Computed values

## TaMoCuAl₈ in Cm, neutral vacancy on the aluminum sublattice (next to 8 Al, 2 Mo and 2 Ta), 33-atom cell, from the pure elements
PET-OMat-S (machine-learned potential) results
energy of formation: 1.72 eV

## Sc₂Rh₅B₂Si in P4/mbm, aluminum substitutional on boron, 1 in 8
r2SCAN+SOC results
DOS within ~0.4 eV of E_F: 0.264 states/eV per atom

## Fe6Ga in R-3m, (0001) surface, 17.1 Å film
HISS results
remark: doubtful: the cells may be in different spin or electronic states, so their differences needn't come from the stated change
DOS within ~0.2 eV of E_F: 0.169 states/eV per atom
spin polarisation of the electronic states near the Fermi level: 12.57 %
max. atomic spin moment m_s: 3.368 μ_B

## ScAu₂Zn₂Ga(112̄0) in P3̄m1, 8.9 Å film
SevenNet-l3i5 (machine-learned potential) results
surface energy per unit area: 0.70 J/m2